Calculated properties

- Bi2Cu3Ag3 [Pmm2], +1.5% biaxial strain parallel to (001): DFT-PBE density of electronic states g(E) within roughly 0.2 eV on either side of the Fermi level 0.397 states/eV per atom, strain-induced change in total energy 1.157 meV atom⁻¹, direction-averaged in-plane stress σip (positive for tension) 0.462 GPa